Computed values

B2Al2N3As (space group Cmm2); DFT-r2SCAN; E_f -0.41 eV per atom
Mo2VWS8 (space group P-6m2); r2SCAN+D3(BJ); E_f -1.06 eV per atom
Sc2Ba3O6 (space group I4/mmm); DFT-r2SCAN; E_f -3.33 eV per atom
Mg3PI3 (space group Pm); SCAN; E_f -1.08 eV per atom